Computed values

Within rev-vdW-DF2//r2SCAN+rVV10, the removal of one surface atom as H2O(g) on OH-terminated amorphous Al$_2$O$_3$ (restructured, HF uptake of 1.8 molecules nm⁻²) (simulation cell with a 1.11 nm² cross-section parallel to the surface) (remark: not checked against measurements; a rebuilt layer, which a real surface needn't reach; an upper bound; one patch of a glass that a learned potential made) is found to have a lowest-energy removal cost among the sites examined, any ligands taken off the surface of 0.66 eV.

The removal of one surface atom as SiF(g) on initially bare Si0.5Ge0.5(100), with buckled dimers (p(2×2)), after adsorbing 1.6 HF per nm² (simulation cell with a 1.23 nm² cross-section parallel to the surface) was studied in RPBE//r2SCAN+rVV10 (remark: not checked against measurements; an upper bound; one random arrangement of the alloy), where its lowest-energy removal cost among the sites examined, any ligands taken off the surface equals 3.79 eV.

Within r2SCAN+rVV10, the removal of one surface atom as SiBr4(g) on initially bare Si(100), with buckled dimers (p(2×2)), after adsorbing 5.1 Br per nm² (1.18 nm² cell) (remark: not checked against measurements; an upper bound) is found to have a lowest-energy removal cost among the sites examined, any ligands taken off the surface of 6.38 eV.

Within r2SCAN+rVV10, the removal of one surface atom as HfF4(g) on hydroxylated monoclinic HfO2(-111), with 2.3 terminal OH and 2.3 bridging OH per nm², after adsorbing 3.1 HF per nm² (1.31 nm² cell) (remark: not checked against measurements; an upper bound) is found to have a lowest-energy removal cost among the sites examined, any ligands taken off the surface of 8.03 eV.

Within RPBE//r2SCAN+rVV10, the removal of one surface atom as Cu(g) on pristine Cu(110) surface (simulation cell with a 0.72 nm² cross-section parallel to the surface) (remark: not checked against measurements; an upper bound) is found to have a lowest-energy removal cost among the sites examined, any ligands taken off the surface of 3.31 eV.

Within HSE06//r2SCAN+rVV10, the removal of one surface atom as SiCl4(g) on hydroxylated α-quartz SiO$_2$(0001) with 9.7 geminal silanols per nm², after adsorption of 5.6 HCl per nm² (simulation cell with a 1.44 nm² cross-section parallel to the surface) (remark: not checked against measurements; an upper bound) is found to have a lowest-energy removal cost among the sites examined, any ligands taken off the surface of 2.75 eV.

Within RPBE//r2SCAN+rVV10, the removal of one surface atom as MgF2(g) on initially bare MgO(100), after replacing 0.7 O per nm² by 2 F each (1.41 nm² cell) (remark: not checked against measurements; an upper bound) is found to have a lowest-energy removal cost among the sites examined, any ligands taken off the surface of 5.25 eV.

Within RPBE//r2SCAN+rVV10, the removal of one surface atom as NiBr2(g) on Br adsorbed on clean NiAl(110), coverage 4.3 nm⁻² (simulation cell with a 0.92 nm² cross-section parallel to the surface) (remark: not checked against measurements; an upper bound) is found to have a lowest-energy removal cost among the sites examined, any ligands taken off the surface of 3.21 eV.